free-standing (011) slab of polar orthorhombic (Pca21) HfO₂ with 8 cation layers, P ∥ c, F⁻(ads) on the P+ face and substitutional F_O on the P− face, 1 of each per 37 Å² cell
functional: one-shot HSE06 on r2SCAN+rVV10 orbitals and geometries
remark: not checked against measurements; the k-mesh can miss a band edge
ionization potential E_vac − E_VBM at the positively polarized surface: 8.97 eV
VBM depth below the vacuum level of the negative polar face: 6.89 eV
electron affinity of the positive polar surface: 3.51 eV
electron affinity (EA) on the face with negative polarisation charge: 1.43 eV
theoretical band gap E_g (counting any surface states): 5.46 eV

hydroxylated (11̄02) surface of α-Al₂O₃ with OH coverages of 4.1 nm⁻² (terminal) and 4.1 nm⁻² (bridging), Cl atom (in Cl3Hf; bonded to Hf) of the adsorbed product of the step O-H* + HfCl4 → O-HfCl3* + HCl, coverage 0.82 × 10¹⁴ cm⁻²
functional: r2SCAN+rVV10
remark: the product may have lower forms
Cl–Hf bond length: 2.36 Å
z coordinate relative to the highest non-hydrogen atom of the slab without adsorbate: 2.9 Å

O vacancy in low-density a-InGaZnO₄ (density 5.53 g/cm³), average over sites, Fermi energy at the conduction band bottom, with respect to ½O₂
functional: HSE06 (relaxed in HSE06)
remark: a learned potential made the glass; not checked against measurements
E^f (q = +2): 3.61 eV

a-InZnO (In:Zn = 1:3), O atom (bonded to 2 In and 2 Zn; 3.96 Å from the defect) at an O vacancy (charge 0; the missing O was bonded to 2 In and 2 Zn; nearest metals In at 1.7 Å, Zn at 2.3 Å, In at 2.5 Å, Zn at 2.6 Å and Zn at 3.1 Å)
functional: LAK on r2SCAN geometries
remark: such values missed their lab check; a learned potential made the glass; it may ionize in a larger cell; includes a lasting rearrangement of the glass
¹⁷O QCC (C_Q): -2.13 MHz

electron-induced dipolar dissociation of gaseous HfCl₂(NH₂)₂ into Cl⁻ and HfCl(NH₂)₂⁺
functional: B2GP-PLYP-D3(BJ)//ωB97X-D3(BJ)
remark: not checked against measurements
thermodynamic threshold energy at 0 K: 8.32 eV

asymmetric 14.6° tilt grain boundary about [0001], (5 -9 4 0)/(1 -3 2 0) in hcp Ru
functional: r2SCAN meta-GGA
excess volume per area, ΔV/A: 0.21 Å
shortest Ru-Ru contact: 2.38 Å

pristine TiN(100), (2,4-dimethylpentadienyl)(ethylcyclopentadienyl)ruthenium adsorbed on a full inhibitor layer of acetic acid (bound by AcOH → C2H3O2* + ½ H2; 5.6 per nm²), less one molecule per cell,, 1.78 nm² of surface per supercell
functional: transition-state theory on optB88-vdW//r2SCAN+rVV10
remark: not checked against measurements; with estimated vibrations
Arrhenius desorption activation energy of the intact molecule at 250 °C: 1.34 eV
log10 k_des (k_des in s⁻¹) for desorption of the intact molecule at 150 °C: 2.9
log10 k_des (k_des in s⁻¹) for desorption of the intact molecule at 250 °C: 6.0
log10 k_des (k_des in s⁻¹) for desorption of the intact molecule at 350 °C: 8.1

gas-phase ion-pair formation e⁻ + nPrNH2 → CH3CH2CHNH2⁺ + H⁻ + e⁻, parent molecule: propylamine
functional: r2SCAN-D4//ωB97X-D3(BJ)
remark: not checked against measurements
thermodynamic threshold energy at 0 K: 8.62 eV

SiF₂_ads on tungsten (110)
functional: RPBE//rev-vdW-DF2
remark: the same calculation in rev-vdW-DF2 missed its lab check on binding energies
adsorption Gibbs free energy ΔG_ads(T, p) at T = 200 °C and p = 10 Pa, harmonic approximation: -0.72 eV
adsorption Gibbs free energy ΔG_ads(T, p) at T = 300 °C and p = 10 Pa, harmonic approximation: -0.46 eV
adsorption Gibbs free energy ΔG_ads(T, p) at T = 400 °C and p = 10 Pa, harmonic approximation: -0.21 eV

amorphous In-Ga-Zn oxide (In:Ga:Zn = 2:1:1), O atom (bonded to 2 In and 1 Zn; 2.87 Å from the defect) at interstitial H (charge +1; as a hydroxyl; nearest metals Zn at 2.5 Å, Ga at 2.5 Å, In at 2.6 Å, Ga at 2.7 Å and In at 2.8 Å)
functional: r2SCAN meta-GGA
remark: not checked against measurements; a learned potential made the glass; without the cell's charged background, about 0.2 eV higher per unit of positive charge; with the core hole its sign may differ
O 1s BE shift (initial state only) vs. mean O BE of the defect-free film: -0.34 eV
O 1s binding energy shift in the initial-state approximation, relative to the same atom without the defect: -0.03 eV

the 180° domain wall on (010) in polar orthorhombic (Pca21) Hf0.125Zr0.875O2, with the tetragonal pattern kept and the polar layers in register, one random arrangement of 216 sites
functional: PBEsol on r2SCAN+rVV10 geometries
remark: not checked against measurements; a lower form on the path isn't counted
γ_DW: 308 mJ/m²
mean barrier for the wall to move one step, held flat (with oxygen staying in its cation tetrahedron): 19 mJ/m²

the gas-phase reaction CoCp(chd) + H2 → CoH(chd) + CpH, chd: 1,3-cyclohexadiene
functional: r2SCAN-D4//PBE0-D3(BJ)
remark: not checked against measurements; the saddle lies below the separated products; the products need a change of spin; oxidative addition wasn't searched
ΔH‡ (298 K), one step, relative to separated reactants: 184.1 kJ mol⁻¹

(OH + H)/Si(100)-(2×1) (one pair per dimer, all OH on one side of the row), F atom (bonded to Si of the surface; accepting an H bond from O; one of 2 alike) of reacted XeF2 (split into Xe (with no bond to the surface) and 2 × F (on Si)), coverage 0.85 × 10¹⁴ cm⁻²
functional: HSE06 ΔSCF on r2SCAN+rVV10 geometries
remark: its lab check passed, but had no case like this; other products may be lower
F 1s core-level binding energy (CLBE, from the surface's pre-adsorption vacuum level, aligned to one measured peak): 689.94 eV

sublimation of solid Ru₃(CO)₁₂ to gaseous Ru₃(CO)₁₂, molecular solid crystallizing in P21/c, primitive cell containing 4 formula units
functional: PBE0-D4//rev-vdW-DF2
remark: the same calculation in rev-vdW-DF2 missed its lab check on differences between like compounds
electronic sublimation energy (no vibrational corrections): 119.1 kJ mol⁻¹
ΔH_sub(298 K): 113.1 kJ mol⁻¹
D4 term of the sublimation energy excluding zero-point and thermal effects: 139.3 kJ mol⁻¹

β-Si3N4(0001) with 6.0 NH2 and 6.0 NH per nm², loss peak (mostly the scissor of NH2 bonded to Si) in the infrared difference spectrum (after less before, reacting groups only, field normal to the surface, 20 cm-1 line width) of the step N-H* + Hf(NEtMe)4 → N-Hf(NEtMe)3* + HNEtMe, 1.5 nm² cell
functional: r2SCAN+rVV10
remark: not checked against measurements; the product may have lower forms
equivalent single-line IR intensity of the bleach (peak-height basis, per cell): 120 km/mol

Al [Fm-3m], B trapped at a vacancy, vacancies in equilibrium, under 1 bar each of B2H6 and H2, if no compound forms
functional: r2SCAN+rVV10 on rescaled r2SCAN geometries
remark: not checked against measurements
log₁₀ solubility of B (B/host atomic ratio) at 100 °C: -20.8
log₁₀ solubility of B (B/host atomic ratio) at 400 °C: -8.8
log₁₀ solubility of B (B/host atomic ratio) at 800 °C: -3.1